First-principles data

With GFN1-xTB (tight binding), we obtain for B2PAs (I-42d) ((100) in-plane biaxial strain of -0.8%) an elastic strain energy of 1.666 meV per atom and an average in-plane normal stress (+ tensile, − compressive) of -2.715 GPa. Calculations on SrClBr (R-3m) (+1% (11-20) biaxial strain, out-of-plane dimension fixed) with PET-MAD-S 1.6 (machine-learned potential) yield an elastic strain energy of 1.410 meV per atom and an average in-plane normal stress (+ tensile, − compressive) of 0.707 GPa.